{"formula": "aqueous [Pt(C2H8N2)2]²⁺", "case": "square planar, singlet, ligand bound by 4 amine N; ligand, in any protonation state: ethylenediamine", "xc": "B3LYP-D4/C-PCM with no outer waters", "highest harmonic wavenumber [cm-1]": 3518}
{"formula": "[Sn(C₂H₃O₂)(OH)₄(H₂O)]− in water", "case": "octahedral, singlet, ligand bound by 1 carboxyl O; ligand, in any protonation state: acetate", "xc": "B3LYP-D4/C-PCM with no outer waters", "highest harmonic wavenumber [cm-1]": 3794}
{"formula": "aqueous [RuO3(C2H5NO2)(H2O)]", "case": "trigonal bipyramidal, triplet, ligand bound by 1 amine N, protonated at carboxyl O; ligand, in any protonation state: glycinate", "xc": "B3LYP-D4/C-PCM with no outer waters", "highest harmonic wavenumber [cm-1]": 3783}
{"formula": "aqueous [WO2(C4H4O5)(OH)]⁻", "case": "distorted octahedral, singlet, ligand bound by 1 alcohol O and 2 carboxyl O, protonated at carboxyl O; ligand, in any protonation state: L-malate", "xc": "B3LYP-D4/C-PCM with no outer waters", "highest harmonic wavenumber [cm-1]": 3790}
{"formula": "[Sn(H₃SiO₄)₂(OH)₂(H₂O)₂] in aqueous solution", "case": "octahedral, singlet, ligand bound by 2 O, protonated at O ×6; ligand, in any protonation state: silicate", "xc": "B3LYP-D4/C-PCM with no outer waters", "highest harmonic wavenumber [cm-1]": 3818}